In₃CuAg₃ (101̄1) (space group P6₃/mmc) (7.6-Å-thick slab) was studied in rev-vdW-DF2, where its work function equals 4.23 eV. Within N12, Al₃Fe₂Mn (101) (space group P4/mmm) (5.4-Å-thick slab) (remark: doubtful: it includes the strain energy of another functional's geometry) is found to have a surface energy of 2.75 J/m2.